DFT results

Task: estimate the LDA result for a (001)-oriented surface of intermetallic MgAl (space group Fd-3m) (6.4 Å thin film) (remark: doubtful).
Answer: electronic density of states near the Fermi level (within about 0.2 eV) 0.537 states/eV per atom

Q: What does PBE give for the (110) surface of MnFeNi2 (space group P4/mmm) (7.4 Å film)?
A: The electronic density of states near the Fermi level (within about 0.2 eV) is 0.862 states/eV per atom, the spin polarization ratio near the Fermi energy is -49.99 % and the highest spin magnetic moment among all atomic sites is 3.946 Bohr magnetons.

Q: What does LDA give for a 2D slab of tungsten rhenium sulfide WReS4 (space group Cm) (thickness 1 layer)?
A: The electronic density of states near the Fermi level (within about 0.2 eV) is 0.486 states/eV per atom.

Task: estimate the PBE result for a sheet of MoReS4 (space group Pmmn) (1 layer).
Answer: electronic density of states near the Fermi level (within about 0.2 eV) 0.510 states/eV per atom